Simulation summary

the reaction Ti(N(CH3)2)2Cl2* → Ti(N(CH3)2)Cl2* + N(CH3)2* on Si/Ti-terminated C54-TiSi2(131) (axes a < b < c) was studied in r2SCAN+rVV10//rev-vdW-DF2 (remark: this method puts whole depositions too far uphill), where its reaction energy E_rxn, non-interacting separate adsorbates equals -0.79 eV.

The reaction O-SiHMe2* + O3 → O-SiHMe(OOOMe)* (oxidant's insertion; following O-H* + SiH2Me2 → O-SiHMe2* + H2; the grafted Si is bonded to one O of the surface) on hydroxylated α-cristobalite SiO2(101) with 4.9 single silanols per nm² (surface cell area 1.63 nm²) was studied in r2SCAN+rVV10 (remark: not checked against measurements; other bonds change too), where its product energy referenced to the separated reactants equals -3.10 eV.

the reaction N2H4* → 2 NH2* on Ru(10-15) precovered with 1.2 dmpd per nm² (1.69 nm² cell, dmpd: 2,4-dimethylpentadienyl) was studied in r2SCAN+rVV10//rev-vdW-DF2 (remark: not checked against measurements), where its reaction energy E_rxn, non-interacting separate adsorbates equals -2.59 eV.

Within rev-vdW-DF2, cleavage of bromine from surface-bound MoOBr, with MoO and Br both staying adsorbed, on Mo5Si3(110) terminated by silicon (remark: this method puts whole depositions too far uphill) is found to have a reaction energy E_rxn, non-interacting separate adsorbates of 0.21 eV.

the reaction CH3C* → CH3* + C* on Ir(100) was studied in optB88-vdW//rev-vdW-DF2 (remark: not checked against measurements), where its reaction energy E_rxn, non-interacting separate adsorbates equals 0.45 eV.

Within rev-vdW-DF2 on r2SCAN+rVV10 geometries, the reaction Zr-O + HBr → Zr-Br + H-O of one molecule with one Zr-O bond in a-ZrO2 (one site chosen for a low-lying TS, d(Zr–O) = 1.94 Å, ∠Zr–O–Zr = 150°, 6 O on the attacked Zr, 2 Zr on the leaving O) (remark: the same calculation in r2SCAN+rVV10 missed its lab check on reaction energies; a learned potential made the glass; other bonds change too; the search is unsure in glasses with a metal; the molecule falls apart with no barrier; the attacked bond doesn't fully break) is found to have a reaction energy ΔE referenced to the isolated molecule and the bare glass, negative if favorable of -0.24 eV.

*CH3CH2OH → *CH3CH2O + *H over Pt(111) was studied in r2SCAN+rVV10//rev-vdW-DF2 (remark: not checked against measurements), where its reaction energy E_rxn, non-interacting separate adsorbates equals 0.22 eV.

the cleavage of CH3CH(CH3)NH* into CH3CH(CH3)N* and H* on Al/Cu-terminated η2-CuAl(001) (setting with b shortest and a longest) was studied in r2SCAN+rVV10//rev-vdW-DF2 (remark: not checked against measurements), where its reaction energy E_rxn, non-interacting separate adsorbates equals 0.72 eV.

Within RPBE//rev-vdW-DF2, the reaction Ni(CH2CHCH)* → Ni* + CH2CHCH* on Ni-terminated δ-Ni2Si(100) (axes b < a < c) precovered with 8.6 SiCl per nm² (1.05 nm² cell) (remark: this method puts whole depositions too far uphill; the layer rearranges into a higher form than its reference, and a lower one may exist; the layer rearranges into a lower form than its reference; the surface itself rearranges; the layer has a lower arrangement that the search missed) is found to have a reaction energy E_rxn, non-interacting separate adsorbates of 1.75 eV.

Within r2SCAN+rVV10, the etch step (*Ge)(*Si)GeF2 + F2(g) → (*Ge)GeF3 + *SiF (F2 breaking the Ge-Si back bond; once the site has reacted with 1 F2) on Si0.5Ge0.5(100)-(2×1), with one F on each dimer atom (at the Ge that starts bonded to F at 1.72, F at 1.78, Si at 2.40 and Ge at 2.43 Å, whose 2.40 Å bond breaks, 1.22 nm² cell) (remark: not checked against measurements; one random arrangement of the alloy) is found to have a ΔE_rxn (separated reactants → product, best site found) of -6.83 eV.

SiClF3(ads) → SiF3(ads) + Cl(ads) on Ti5Si3(0001) with mixed Si/Ti termination was studied in RPBE//rev-vdW-DF2 (remark: not checked against measurements; the program warned about an electronic state), where its reaction energy E_rxn, non-interacting separate adsorbates equals -1.70 eV.

The reaction La-O + HBr → La-Br + H-O of one molecule with one La-O bond in a-La2Si2O7 (one typical reaction site, bond length 2.46 Å, first shell of the attacked La: 6 O, of the leaving O: 1 Si and 2 La at 120° and 132° to the bond) was studied in r2SCAN+rVV10 (remark: this method missed its lab check on reaction energies; a learned potential made the glass; other bonds change too; the search is unsure in glasses with a metal; the molecule falls apart with no barrier; includes a lasting rearrangement of the glass), where its reaction energy ΔE referenced to the isolated molecule and the bare glass, negative if favorable equals 0.02 eV.

Within ωB97M-V//r2SCAN+rVV10, the etch step SF4(g) → F (on 1 Ni) + SF3 (on 2 Ni and 1 O), with the surface's Ni-O parted (SF4 breaking its S-F bond) on bare NiO(100) (1.38 nm² cell) (remark: not checked against measurements; no Hubbard U) is found to have an energy of reaction, separated reactants to product of -0.46 eV.

Within RPBE//rev-vdW-DF2, the elementary step Mo(C6H6)2* → Mo(C6H6)* + C6H6* over Mo/Si-terminated MoSi2(110) (tetragonal phase) (remark: this method puts whole depositions too far uphill) is found to have a reaction energy E_rxn, non-interacting separate adsorbates of -1.50 eV.

Within RPBE//r2SCAN+rVV10, the ligand transfer F* + BBr3 → Br* + BFBr2, which hands Br to a top Al atom (originally bonded to 5 F) on five-coordinate site of α-AlF3(01-12) (surface unit cell of 1.92 nm²) (remark: not checked against measurements; the ligand ends on another atom) is found to have an energy change from the most tightly bound state found to the separated products of -0.13 eV.

Within RPBE//rev-vdW-DF2, the reaction Si2H6* → SiH3SiH2* + H* on Si-terminated IrSi(011) (axes b < a < c) precovered with 4.4 PF3 per nm² (1.57 nm² cell) (remark: not checked against measurements; the surface itself rearranges; a bond is so stretched that an adsorbate may be little more than its pieces) is found to have a reaction energy E_rxn, non-interacting separate adsorbates of 0.85 eV.

The reaction N (adatom) + Si (top layer) → N (top layer) + Si (adatom) (an adatom's exchange into the top layer) on clean, fully strained Si0.5Ge0.5(001)-2×1, lattice-matched in plane to Si (strain −2.0%) (surface cell area 2.36 nm²) was studied in r2SCAN+rVV10 (remark: not checked against measurements; a bare dimer is flat rather than buckled in some state; one random arrangement of the alloy), where its energy of the products relative to the reactants equals 0.72 eV.

Within HSE06-D3(BJ)//r2SCAN+rVV10, the reaction O-H* + O-WCl4* → (O)2WCl3* + HCl (later ligand exchange; following O-H* + WCl5 → O-WCl4* + HCl; the grafted W is bonded to one O of the surface) on hydroxylated α-Al2O3(0001), with 15.3 bridging OH per nm² (1.37 nm² cell) (remark: not checked against measurements) is found to have a best-site reaction energy, products separated of 0.32 eV.

the surface reaction SiH4_ads → SiH3_ads + H_ads on Mo(321) with 5.4 × 10¹⁴ cm⁻² of preadsorbed Si (1.11 nm² surface supercell) was studied in RPBE//rev-vdW-DF2 (remark: not checked against measurements; an adsorbed state may be short-lived; it may split as it lands), where its reaction energy E_rxn, non-interacting separate adsorbates equals -0.87 eV.

the reaction Hf(MeCp)* → Hf(cyclo[C(CH2)CHCHCHCH])* + H* on Si-terminated HfSi(210) (axes b < c < a) was studied in optB88-vdW//rev-vdW-DF2 (remark: this method puts whole depositions too far uphill), where its reaction energy E_rxn, non-interacting separate adsorbates equals 0.08 eV.

Within r2SCAN+rVV10//rev-vdW-DF2, the dissociation of Mo(HCl)(NH2)Cl4* into Mo(NH2)Cl4* and HCl* on Mo/N-terminated β-Mo2N(001) (remark: this method puts whole depositions too far uphill; may include the slab's own magnetism) is found to have a reaction energy E_rxn, non-interacting separate adsorbates of -2.00 eV.

the surface reaction SiH2Cl2* → SiH2Cl* + Cl* over NiSi(111) (Ni/Si termination) at an iPr-amd coverage of 1.3 per nm² (1.54 nm² cell, iPr-amd: N,N'-diisopropylacetamidinate) was studied in RPBE//rev-vdW-DF2 (remark: not checked against measurements), where its reaction energy E_rxn, non-interacting separate adsorbates equals -0.80 eV.

Within RPBE//r2SCAN+rVV10, the reaction AlCl2* → AlCl* + Cl* (decomposition of an adsorbed fragment; the group's Cl moves to a surface Ge atom that is bonded to its site, and its Al atom bonds to a surface Ge atom that is two bonds from its site) at neighbouring atoms of two dimers in one row (Ge-AlCl2 and Ge-Cl) on Ge(001)-(2×1) with no spectator adsorbates around the reaction site (surface cell area 2.56 nm²) (remark: not checked against measurements; a state with two lone dangling bonds may have a lower, spin-polarized form; the surface rearranged as it relaxed) is found to have an energy of the products relative to the reactants of 1.20 eV.

Within r2SCAN+rVV10, the reaction AlCl3(g) + NH2* → NH(AlCl2)* + HCl(g) (exchange with a surface group; the two bonds swap partners) at a surface Al atom on otherwise H-terminated AlN(0001) (θ_H = 0.75 ML, neighbouring Al site occupied by H, cell area 1.00 nm²) (remark: not checked against measurements; the surface rearranged as it relaxed) is found to have a reaction energy with both reactants and products at infinite separation of -0.61 eV.

the reaction CO* → C* + O* on Ru/Si-terminated CsCl-type RuSi(110) precovered with 14.4 Si per nm² (0.97 nm² surface supercell) was studied in optB88-vdW//rev-vdW-DF2 (remark: not checked against measurements; an adsorbed state may be short-lived; the surface itself rearranges), where its reaction energy E_rxn, non-interacting separate adsorbates equals -2.27 eV.

Within r2SCAN+rVV10, the reaction Si-H + HBr → Si-Br + H2 of one molecule with one Si-H bond in Si-rich a-SiN:H with 13 at.% H (Si52N56H16 model) (on average for 3 bonds taken as representative) (remark: this method missed its lab check on reaction energies; the glass is a bond-switching model) is found to have an E(reacted glass) + E(gas-phase by-product) − E(pristine glass) − E(gas-phase reactant) of -0.46 eV.

Within rev-vdW-DF2, the step Al(CH3)3* + ZrI4* → Al(CH3)3I* + ZrI3* on ZrAl3(110) (D0_23 structure, Al-terminated) (remark: this method puts whole depositions too far uphill; an adsorbate has partly split) is found to have a reaction energy E_rxn, non-interacting separate adsorbates of 0.76 eV.

the reaction Al(CH3)2* → Al(CH3)* + CH3* on Al/Rh-terminated RhAl(110) precovered with 8.9 C per nm² (1.01 nm² surface supercell) was studied in RPBE//rev-vdW-DF2 (remark: this method puts whole depositions too far uphill; the surface itself rearranges; the layer rearranges into a lower form than its reference; the layer has a lower arrangement that the search missed; may include a further rebuilding of the surface; the layer is metastable), where its reaction energy E_rxn, non-interacting separate adsorbates equals -0.69 eV.

CpH(ads) → Cp(ads) + H(ads) on Al-terminated NiAl(100) was studied in RPBE//rev-vdW-DF2 (remark: not checked against measurements), where its reaction energy E_rxn, non-interacting separate adsorbates equals -0.05 eV.

The ligand transfer F* + MoO2Cl2 → Cl* + MoO2FCl, which hands Cl to a top La atom (originally bonded to 9 F) on LaF3(0001) slab (surface unit cell of 1.33 nm²) was studied in r2SCAN+rVV10 (remark: not checked against measurements; other bonds change too), where its energy of the separated products relative to the separated reactants equals -0.07 eV, its reaction energy to the adsorbed products, referenced to the separated reactants, excluding desorption equals -1.40 eV and its E_des of the gaseous product equals 1.33 eV.

The reaction Nb-O + HBr → Nb-Br + H-O of one molecule with one Nb-O bond in a-Nb2O5 (one bond chosen as representative, 1.91 Å long, coordination 5 O at the attacked Nb and 2 Nb at the leaving O, angle at that O 151°) was studied in PBE0-D3(BJ) on r2SCAN+rVV10 geometries (remark: the same calculation in r2SCAN+rVV10 missed its lab check on reaction energies; a learned potential made the glass; other bonds change too; the search is unsure in glasses with a metal; the molecule splits at another bond first; the attacked bond doesn't fully break), where its reaction energy ΔE referenced to the isolated molecule and the bare glass, negative if favorable equals 0.18 eV.

the reaction Hf(CH3O)(MeCp)2(CH3)(NH)* + H* → Hf(CH3O)(MeCp)2(NH)* + CH4* on Hf/N-terminated HfN(100) was studied in r2SCAN+rVV10//rev-vdW-DF2 (remark: this method puts whole depositions too far uphill), where its reaction energy E_rxn, non-interacting separate adsorbates equals -0.60 eV.